crystal & space group & system & functional & remark & result \\
\hline
wurtzite AlN & P63mc & Zn on Al's site, charge +1, spin 1, about Cs symmetry, nucleus: N with 4 Al at 1.88 to 1.91 Å, 2.98 Å from the atom with the most spin, mean of 3 alike & HSE06 & - & Np↑ − Np↓ in the atom's PAW sphere 0.036 electrons \\
interstitial H near the interface of SiO2 on Ge(001) & - & 1.0 Å into the amorphous SiO2 from interface 2, bonded to 1 O at charge +1, bonded to 1 Ge at charge -1 & HSE06 & one site in one model & spin-only total magnetic moment of the supercell, charge state +1 0.00 Bohr magnetons; nearest-neighbor distance of the H atom, to O, charge state +1 0.970 Å; intrinsic atomic orbital (IAO) partial charge of H in charge state +1 0.44 e \\
Co(0001) (clean surface) & - & surface Co atom (bonded to 9 Co, and to S of the adsorbate; 0.1 Å above the adsorbate-free surface's top heavy atom; one of 3 alike) beside reacted SF4 (split into F2S (on Co) and 2 × F (on Co)), coverage 1.19 per nm² & PBEsol ΔSCF on r²SCAN+rVV10 geometries & its lab check passed, but had no case like this; other products may be lower; about the mean of a spin-split line & ΔEB(Co 2p3/2) relative to the substrate line 0.04 eV \\
ferroelectric LiNbO3 & - & point defect Zr_Nb & HSE06 & less sure for a partly filled d or f shell; the host's gap is unsure & ε(+3/+1) − Ev 1.23 eV; Ec − ε(+3/+1) 3.90 eV; ε(+1/-1) − Ev 1.28 eV; Ec − ε(+1/-1) 3.85 eV \\